First-principles data

[a fit to the RPA's screening (on r²SCAN's bands)] AlAs2O6 (P6_3, #173): screening wave vector = 1.38 Å⁻¹
[r2SCAN meta-GGA] RbAgZrSeS2 (P21/m): formation energy from the elements = -1.37 eV/atom
[r2SCAN meta-GGA] Ni15O14 (C2/m, #12): calculated energy gap = 0.00 eV
[r²SCAN+rVV10] (H3O)Ti2O3(HF)F3·2H2O (P2_1, #4), no spin: formation energy from the elements = -2.02 eV/atom
[r2SCAN meta-GGA] KSr7V4O16TeBr (P1, #1), (001) surface plane: E_surf = 0.12 J m-2
[the study of doping limits (r²SCAN, against HSE06's band edges)] Rb2BeO2 (P2_1/c, #14): p-type Fermi level limit above E_v = 0.30 eV, n-type pinning energy below the CBM = 1.09 eV
[r²SCAN+rVV10] RbGa3F8 (P-1, #2): formation energy from the elements = -2.73 eV/atom
[r²SCANh] TiGe23N32 (P-43m, #215): calculated energy gap = 3.33 eV